{"formula": "2×1-reconstructed Si(100) slab with both atoms of every dimer singly F-terminated", "case": "Cl atom (bonded to Si of the surface) of reacted AlCl3 (split into AlCl2F (with F from the slab, on F) and Cl (on Si)), coverage 0.85 per nm²", "xc": "r2SCAN+rVV10", "remark": "other products may be lower", "adsorbate–substrate bond distance d(Cl–Si) [Å]": 2.10, "height above the topmost non-hydrogen atom of the adsorbate-free surface [Å]": 0.6}